Calculated properties

compound  case  functional  remark  result
gaseous GaMe2(CH2tBu)  name: dimethyl(neopentyl)gallium  G0W0@ωB97X-D3(BJ)//ωB97X-D3(BJ)  not checked against measurements  binding energy of occupied level 8 (counted from the highest, with levels of like energy grouped) 14.0 eV; binding energy of occupied level 9 (counted from the highest, with levels of like energy grouped) 15.3 eV; binding energy of occupied level 10 (counted from the highest, with levels of like energy grouped) 17.7 eV; binding energy of occupied level 11 (counted from the highest, with levels of like energy grouped) 21.4 eV; binding energy of occupied level 12 (counted from the highest, with levels of like energy grouped) 21.9 eV; binding energy of occupied level 13 (counted from the highest, with levels of like energy grouped) 22.2 eV
gaseous Sn(hmds)2  name: bis(bis(trimethylsilyl)amido)tin  G0W0@ωB97X-D3(BJ)//ωB97X-D3(BJ)  not checked against measurements  binding energy of occupied level 8 (counted from the highest, with levels of like energy grouped) 11.3 eV; binding energy of occupied level 9 (counted from the highest, with levels of like energy grouped) 11.6 eV; binding energy of occupied level 10 (counted from the highest, with levels of like energy grouped) 12.0 eV; binding energy of occupied level 11 (counted from the highest, with levels of like energy grouped) 13.3 eV; binding energy of occupied level 12 (counted from the highest, with levels of like energy grouped) 13.5 eV; binding energy of occupied level 13 (counted from the highest, with levels of like energy grouped) 14.0 eV
gaseous SbCl5  name: antimony pentachloride  G0W0@ωB97X-D3(BJ)//ωB97X-D3(BJ)  not checked against measurements  binding energy of occupied level 8 (counted from the highest, with levels of like energy grouped) 19.4 eV; binding energy of occupied level 9 (counted from the highest, with levels of like energy grouped) 25.0 eV; binding energy of occupied level 10 (counted from the highest, with levels of like energy grouped) 25.4 eV; binding energy of occupied level 11 (counted from the highest, with levels of like energy grouped) 26.0 eV; binding energy of occupied level 12 (counted from the highest, with levels of like energy grouped) 27.3 eV
gaseous ZnMe(NiPr2)  name: (diisopropylamido)(methyl)zinc  G0W0@ωB97X-D3(BJ)//ωB97X-D3(BJ)  not checked against measurements  binding energy of occupied level 8 (counted from the highest, with levels of like energy grouped) 12.5 eV; binding energy of occupied level 9 (counted from the highest, with levels of like energy grouped) 13.4 eV; binding energy of occupied level 10 (counted from the highest, with levels of like energy grouped) 13.7 eV; binding energy of occupied level 11 (counted from the highest, with levels of like energy grouped) 14.1 eV; binding energy of occupied level 12 (counted from the highest, with levels of like energy grouped) 14.2 eV; binding energy of occupied level 13 (counted from the highest, with levels of like energy grouped) 15.1 eV
gaseous Ga(allyl)  name: (allyl)gallium  G0W0@ωB97X-D3(BJ)//ωB97X-D3(BJ)  not checked against measurements  binding energy of occupied level 8 (counted from the highest, with levels of like energy grouped) 18.5 eV; binding energy of occupied level 9 (counted from the highest, with levels of like energy grouped) 21.6 eV; binding energy of occupied level 10 (counted from the highest, with levels of like energy grouped) 25.4 eV; binding energy of occupied level 11 (counted from the highest, with levels of like energy grouped) 25.5 eV; binding energy of occupied level 12 (counted from the highest, with levels of like energy grouped) 25.7 eV
gaseous InMe(OH2)  name: aqua(methyl)indium  G0W0@ωB97X-D3(BJ)//ωB97X-D3(BJ)  not checked against measurements  binding energy of occupied level 8 (counted from the highest, with levels of like energy grouped) 20.9 eV; binding energy of occupied level 9 (counted from the highest, with levels of like energy grouped) 23.3 eV; binding energy of occupied level 10 (counted from the highest, with levels of like energy grouped) 23.4 eV; binding energy of occupied level 11 (counted from the highest, with levels of like energy grouped) 33.1 eV
gaseous GaCl3(NH3)  name: amminetrichlorogallium  G0W0@ωB97X-D3(BJ)//ωB97X-D3(BJ)  not checked against measurements  binding energy of occupied level 8 (counted from the highest, with levels of like energy grouped) 24.2 eV; binding energy of occupied level 9 (counted from the highest, with levels of like energy grouped) 24.8 eV; binding energy of occupied level 10 (counted from the highest, with levels of like energy grouped) 27.3 eV; binding energy of occupied level 11 (counted from the highest, with levels of like energy grouped) 27.3 eV; binding energy of occupied level 12 (counted from the highest, with levels of like energy grouped) 30.6 eV